Calculated properties

r2SCAN+rVV10 run on single-silanol-terminated (101) surface of α-cristobalite SiO2 with a hydroxyl density of 4.9 nm⁻², etch step (*O)3SiF + CF2(g) → (*O)2SiF-CF2-*O (CF2 inserting into the Si-O back bond), 1.63 nm² supercell finished: vibrational zero-point correction to ΔE‡ with respect to the pre-reaction adsorption complex = 0.01 eV, change in zero-point energy from the separated reactants to the transition state = 0.06 eV, ΔE_ZPE of adsorption into the pre-reaction state = 0.05 eV, ZPE correction to the reaction energy (separated reactants → product) = 0.11 eV